PtSO4 [Ibam] / r²SCAN+rVV10 / shortest S–O distance: 1.49 Å / shortest Pt–O distance: 2.03 Å
Fe2HKO12Se4 [P2] / r²SCAN+U / shortest H–O distance: 1.02 Å / shortest Se–O distance: 1.67 Å / shortest Fe–O distance: 1.93 Å / shortest K–O distance: 2.73 Å